Calculations on HfZrCSe [R3m] with SevenNet-0 (machine-learned potential) yield a lowest zone-centre optic mode frequency (negative when imaginary) of 108.0 1/cm. Calculations on Ti2MoCN2 [P-3m1, #164] (+2.4% [1-100] uniaxial strain) with MACE-MPA-0 (machine-learned potential) yield a strain energy per atom of 2.573 meV per atom and a uniaxial stress σ (positive in tension) of 5.019 GPa. Calculations on Li$_{2}$VS$_{2}$ [P-4m2] with PET-OMat-S (machine-learned potential) yield a lowest zone-centre optic mode frequency (negative when imaginary) of 159.7 1/cm. With GGA-PBEsol, we obtain for MoMn$_{5}$Ir$_{2}$ [Amm2] an atomic volume of 12.0 Å^3/atom. Calculations on a sheet of GeSe with PW91 (remark: without LO-TO splitting) yield a highest phonon wavenumber at q = 0 (without LO–TO splitting) of 226 1/cm. With MACE-MPA-0 (machine-learned potential), we obtain for CdZn3O4 [Cm] an atomic volume of 13.5 Å^3/atom. With GGA-PBE, we obtain for W$_{6}$Mo [Fmmm] (-2% biaxial strain parallel to (010)) an electronic DOS in a window of about ±0.2 eV centered on the Fermi energy of 0.486 states/eV per atom, a strain energy per atom of 23.14 meV per atom and a ⟨σ$_{∥}$⟩ (tension positive) of -11.73 GPa. Calculations on ordered Sn$_{0.1}$Si$_{0.4}$Ge$_{0.5}$ [Cm] (+2.4% biaxial strain parallel to (010)) with PET-OMat-S (machine-learned potential) yield an atomic volume of 24.2 Å^3/atom.